First-principles data

Compound & Case & Method & Remark & Oxygen-17 quadrupolar coupling C_Q [MHz] \\
\hline
amorphous InZnO_x (In/Zn = 1/5) & O atom (bonded to 4 Zn; 3.35 Å from the defect) at an O vacancy (charge +2; the missing O was bonded to 1 In and 3 Zn; nearest metals Zn at 2.4 Å, Zn at 2.5 Å, Zn at 2.7 Å, Zn at 3.1 Å and In at 3.1 Å) & LAK on r2SCAN geometries & such values missed their lab check; a learned potential made the glass; includes a lasting rearrangement of the glass & 2.36 \\
amorphous InZnO_x (In/Zn = 2/1) & O atom (bonded to 3 In and 1 Zn; 3.04 Å from the defect) at an O vacancy with one H 2.8 Å away (charge -1; as H on metal; the missing O was bonded to 3 In; the metals nearest to the vacant site are In at 1.4 Å, Zn at 2.0 Å, Zn at 2.4 Å, In at 2.5 Å and Zn at 3.2 Å) & HSE06 on r2SCAN geometries & such values missed their lab check; a learned potential made the glass; the structure isn't a minimum in HSE06; it may ionize in a larger cell; metals trap two of the electrons, and in HSE06 such forms are almost never as stable as charge +1; the sign means little, as η is near 1 & -3.28 \\